Computed values

monoclinic hafnium oxide, Ba incorporated on the Hf sublattice next to an O vacancy defect, charge -1, spin 1/2, on the O site with 3 Hf at a mean 2.08 Å, about C1 symmetry, nucleus: Hf with 7 O at 2.03 to 2.26 Å, 3.5 Å from the atom with the most spin by DFT-HSE06 (remark: hardly checked against measurements for such a metal; the orbital term is left out, and may be large; the isotropic part lacks core polarization) => isotropic hyperfine coupling constant of ¹⁷⁷Hf 18.0 MHz, ¹⁷⁷Hf dipolar HFC A_dip (A∥ = A_iso + 2A_dip) 0.74 MHz